Computed values

At the transition-state theory on r2SCAN+rVV10 level, the reaction O-H* + MoCl5 → O-MoCl4* + HCl at a full inhibitor layer of butylphosphonic acid (bound by BuPO3H2 + OH* → PC4H10O3* + H2O; 3.3 per nm²), less one molecule per cell, on OH-terminated amorphous HfO₂ (6.7 OH nm⁻²) (1.19 nm² cell, gas at 10 Pa) (remark: not checked against measurements; a product has no bond to the surface, and might desorb; from a constrained structure, not a true saddle; one patch of a glass that a learned potential made; the separated products may be too high; with estimated vibrations) shows a log10 of the net rate per site in s⁻¹, ignoring competing reactions (250 °C) of 4.1, a log10 of the net rate per site in s⁻¹, ignoring competing reactions (400 °C) of 3.9 and a log10 of the net rate per site in s⁻¹, ignoring competing reactions (550 °C) of 3.1.
At the r2SCAN+rVV10 level, a Xe atom (no bond to the surface) of reacted XeF2 (split into Xe (with no bond to the surface) and 2 × F (on Si)) on bare (100)-oriented silicon surface with asymmetric dimers in a primitive (2×2) pattern (coverage 0.85 per nm²) (remark: other products may be lower) shows a height above the adsorbate-free surface's top heavy atom of 2.2 Å.
At the RPBE//rev-vdW-DF2 level, the reaction CpH* → (Cp)* + H* on Mo/N-terminated β-Mo2N(001) (remark: not checked against measurements) shows a reaction energy (each species adsorbed separately) of 0.25 eV.
At the RPBE//rev-vdW-DF2 level, CH₃N(CH)CH₂CN(CH₃)CH₃(ads) → CH₃N(CH)CH₂CN(CH₂)CH₃(ads) + H(ads) on the Co(0001) surface shows an activation barrier from the adsorbed reactant of 1.03 eV.
At the r2SCAN+SOC + Boltzmann transport with a constant mean free path level, La₃Ga [Pm3̄m] (r2SCAN structure) (remark: the same calculation in r2SCAN missed its lab check; the lattice has imaginary phonons at 295 K in one or more functionals) shows an ordinary weak-field Hall coefficient at 295 K (negative if electron-like) of -1.53 ×10⁻¹⁰ m³/C.
At the HSE level, the N_O defect in a-In-Ga-O (In/Ga = 1/5) (at an O site originally bonded to Ga at 1.82 Å, Ga at 1.85 Å, In at 2.13 Å) (remark: a learned potential made the glass; not checked against measurements, and a related check on crystals missed; one site in one model) shows a reaction energy of filling the O vacancy (negative if favourable) (from ½N2, charge 0 when empty and -1 when filled, Fermi level at the conduction band minimum) of -0.47 eV and a reaction energy of filling the O vacancy (negative if favourable) (from ½N2, charge +2 when empty and -1 when filled, Fermi level at the conduction band minimum) of -2.34 eV.
At the r²SCAN level, Zn interstitial in hydrogenated amorphous silicon carbonitride (a-SiCN:H, 21 at.% H) (charge 0, mean over cells) (remark: the glass is a bond-switching model; the guest binds to a flaw of the glass in some cells) shows a Bader charge of Zn (at the start of migration) of 0.70 e, a net spin moment (at the start of migration) of 0 μB, a distance from Zn to its nearest atom (at the start of migration) of 1.85 Å and a strain energy of the glass (at the start of migration) of 1.75 eV.
At the r2SCAN+rVV10//rev-vdW-DF2 level, the elementary step C₆H₆* + O* → cyclo-CCHCHCHCHCH* + OH* over Rh(211) (remark: the same calculation in rev-vdW-DF2 missed its lab check; the slab's lower magnetic state isn't used) shows an activation barrier from the separately adsorbed reactants of 1.31 eV.
At the RPBE ΔSCF on r2SCAN+rVV10 geometries level, a surface Ta atom (bonded to 5 N, and to F of the adsorbate; 0.5 Å below the adsorbate-free surface's top heavy atom; one of 2 alike) beside reacted NF3 (split into N (on Ta) and 3 × F (on Ta)) on distorted form of the adsorbate-free c-TaN(100) surface (coverage 0.65 per nm²) (remark: its lab check passed, but had no case like this; the thin slab distorts; the surface is metastable, as it has a lower form; the slab is probably too thin, so it may be 0.4 eV off; other products may be lower) shows a core-level Ta 4f7/2 binding-energy shift (relative to the substrate's own line) of 0.21 eV.
At the HSE06 ΔSCF on r2SCAN+rVV10 geometries level, a Cl atom (bonded to Ta) of intact adsorbed TaCl5 on amorphous Al₂O₃ with a surface OH density of 7.2 nm⁻² (coverage 0.90 per nm²) (remark: its lab check passed, but had no case like this; one small patch, and a learned potential made the glass; the surface is metastable, as it has a lower form; a bond of the surface opens) shows a core-level Cl 2p3/2 binding energy (from the vacuum level of the adsorbate-free surface, calibrated to one measured line) of 202.75 eV.
At the r2SCAN + Boltzmann transport level, Ru shows a phonon-limited resistivity at 673 K (along a) of 17.1 μΩ cm, a phonon-limited resistivity at 673 K (along c) of 13.1 μΩ cm and a phonon-limited resistivity at 673 K (averaged over directions) of 15.5 μΩ cm.
According to r2SCAN + T-matrix and Boltzmann transport, Ge at the Ga position in GaN (charge +1, no free-carrier scattering, averaged over directions) (remark: this method missed its lab check on dopants that give free carriers; the defect's scattering is probably a little low) has a lattice thermal conductivity at 300 K (1e17 defects/cm³) of 240 W/(m K), a lattice thermal conductivity at 300 K (1e18 defects/cm³) of 240 W/(m K), a lattice thermal conductivity at 300 K (1e19 defects/cm³) of 237 W/(m K), a lattice thermal conductivity at 300 K (1e20 defects/cm³) of 212 W/(m K) and a lattice thermal conductivity at 300 K (1e21 defects/cm³) of 142 W/(m K).
At the ωB97M-V without VV10//ωB97X-D3(BJ) level, gaseous AsCl3 (name: arsenic trichloride) shows a dipole moment of 1.62 D.
At the r2SCAN + a Boltzmann size-effect model level, Ag₂ScAl [Fm3̄m] ((110) top surface, current along [1-10], single crystal with fully diffuse surfaces) (remark: not checked against measurements; its bulk resistivity comes from a calculation that missed its lab check) shows a square-wire resistivity at 295 K (5 nm wide) of 49.9 μΩ cm, a square-wire resistivity at 295 K (10 nm wide) of 32.7 μΩ cm and a square-wire resistivity at 295 K (20 nm wide) of 24.4 μΩ cm.
According to GGA-PBEsol, a rutile TiO₂ supercell (8 formula units) with 1 Zr substituting for Ti ((001) film at 0% biaxial strain, space group C2/m, the ideal rutile cell's axes a ≤ b, single domain at 0 K and fixed strain) (remark: the same calculation in r2SCAN+rVV10 missed its lab check; undoped rutile TiO2 comes out much too soft) has a permittivity between fields of ±1 MV/cm (normal to the film) of 250, a polarization induced by 1 MV/cm (normal to the film) of 22.05 μC/cm² and an energy density stored at 1 MV/cm (normal to the film) of 9.95 J/cm³.
According to rev-vdW-DF2, the reaction SiN* → N* + Si* on Si-terminated tetragonal WSi2(112) (remark: not checked against measurements; the surface itself rearranges) has a reaction energy (each species adsorbed separately) of 0.03 eV.
According to ωB97M-V//ωB97X-D3(BJ), the gas-phase dissociation InMe2(OSiMe3)⁻ → InMe(OSiMe3)⁻ + CH3 (remark: not checked against measurements) has a dissociation energy at 0 K of 1.42 eV.
At the rev-vdW-DF2//r2SCAN+rVV10 level, the reaction HfCp(NMe2)3 → C11H22HfN3* + H* (by C-H scission; HfCp(NMe2)3 = (cyclopentadienyl)tris(dimethylamido)hafnium) at a full inhibitor layer of acetylacetone (enol) (bound by Hacac → C5H7O2* + ½ H2; 2.7 per nm²) on clean Cu(111) surface (1.48 nm² cell) (remark: not checked against measurements; the inhibitors move aside, over an unknown barrier) shows a transition-state energy (relative to the separated reactants) of 0.80 eV, an activation barrier (from the adsorbed state) of 1.42 eV and a shift of the transition-state energy by the inhibitor (inhibited less uninhibited surface, each at its best site) of 1.15 eV.
According to CCSD(T)//ωB97X-D3(BJ), the dissociative (e,2e) reaction of gas-phase CH₂FCF₂ leading to neutral CH₂FCF and the F⁺ ion (parent molecule: 1,1,2-trifluoroethyl radical) (remark: not checked against measurements) has a thermochemical threshold energy at 0 K of 21.86 eV.
At the ωB97M-V/SMD//B3LYP-D4 with no outer waters and a literature proton hydration energy level, the aqueous equilibrium [Zr(OH)4(H2O)2] + CH3O3S⁻ + H⁺ ⇌ [Zr(CH3O3S)(OH)3(H2O)2] + H2O (ligand, in any protonation state: methanesulfonate) (remark: not checked against measurements, and ωB97M-V/SMD's mean absolute error on binding constants is 8.1 log units) shows a log10 of the equilibrium constant at 25 °C of 5.2 and a standard Gibbs energy of reaction at 25 °C of -29.9 kJ/mol.
According to r2SCAN+rVV10, a free-standing (100)-cut slab of Pbca TiO₂ (brookite) containing 5 layers of metal atoms (indexed on a 9.2 × 5.4 × 5.1 Å cell, bare) (remark: not checked against measurements) has a mean bond length of O bound to 2 cations (at the face with the lower vacuum level) of 1.83 Å, a mean Bader charge of O bound to 2 cations (at the face with the lower vacuum level) of -1.06 e, a mean bond length of O bound to 3 cations (at the face with the lower vacuum level) of 1.95 Å and a mean Bader charge of O bound to 3 cations (at the face with the lower vacuum level) of -1.17 e.
At the ωB97M-V//ωB97X-D3(BJ) level, the gas-phase dissociation GeCl3(OSiMe3)⁺ → GeCl2(OSiMe3) + Cl⁺ (remark: not checked against measurements) shows a dissociation energy at 0 K of 7.43 eV.
According to HSE06 on r2SCAN geometries, an O atom (bonded to 1 Ga and 3 Zn; 3.46 Å from the defect) at interstitial H (charge -1; as a hydroxyl; nearest metals Ga at 2.3 Å, Zn at 2.3 Å, Zn at 2.4 Å, Zn at 2.6 Å and Zn at 2.7 Å) in amorphous Ga-Zn mixed oxide with a molar Ga-to-Zn ratio of 1:2 (remark: such values missed their lab check; a learned potential made the glass; metals trap two of the electrons, and in HSE06 such forms are almost never as stable as charge +1; includes a lasting rearrangement of the glass) has a quadrupole coupling C_Q of ¹⁷O of -1.58 MHz.
At the ωB97M-V//ωB97X-D3(BJ) level, the gas-phase dissociative ionization e⁻ + EtSH → CH3CHSH⁺ + H + 2 e⁻ (parent molecule: ethanethiol) (remark: not checked against measurements) shows a thermochemical threshold energy at 0 K of 10.80 eV.